HSE06 run on NbRu3 in I4/mmm finished: density of states within about 0.4 eV of the Fermi level = 0.774 states/eV per atom
HSEsol run on Ga2S2Te in Cc, (010) surface, 6.9 Å film finished: ionization energy = 6.1 eV
LDA run on AlB2-type titanium diboride finished: density of states within about 0.4 eV of the Fermi level = 0.135 states/eV per atom
r2SCAN run on Sc3Rh2Ag in P4/mmm, (110) surface, 6.8 Å film finished: calculated band gap = 0.0 eV
PET-MAD-S 1.6 (machine-learned potential) run on AgIrCa2C in No. 123, Vac(Ir)^{×} defect, 30-atom cell, from the pure elements finished: defect formation energy = 3.8 eV
HSE06 run on AuTa5 in No. 65 finished: density of states within about 0.2 eV of the Fermi level = 0.731 states/eV per atom
r2SCAN run on Ir6Te15Se in No. 148, close pair finished: density of states within about 0.4 eV of the Fermi level = 0.255 states/eV per atom, interaction energy of the pair (negative for attraction) = -0.071 eV
r2SCAN run on FeY2C2 in No. 12, (001)-oriented surface, 11.3 Å film finished: work function = 2.3 eV
HSE12 run on HgIn6Te4 in No. 2, (110)-oriented surface, 4.0 Å film finished: calculated smallest direct gap = 1.425 eV
LDA run on Cu2CdGeS3Te in Cm, P substituting for S (site 1 of 2), 1 in 12 finished: calculated gap between filled and empty levels = 0.000 eV
r2SCAN run on BiSn2Ga2 in No. 139, (101)-oriented surface, 11.2 Å film finished: work function = 4.3 eV
HSE06 run on MgCd4S5 in I-4m2, (100) surface, 8.2 Å film finished: surface energy = 0.4 J/m2